Simulation summary

formula	case	theory	remark	shortest bond length Si-Si [Å]	longest bond length Si-Si [Å]	bond length Si-Si (to the adsorbate) [Å]
Si(100)-(2×1):H with H–Si–Si–H dimers	surface Si atom (bonded to 3 Si, and to Si of the adsorbate; level with the adsorbate-free surface's top heavy atom) beside the adsorbed product of the step Si-H* + SiH3(NiPr2) → Si-SiH3* + HNiPr2, adsorption density 0.85 nm⁻²	r2SCAN+rVV10	the product may have lower forms	2.36	2.41	2.34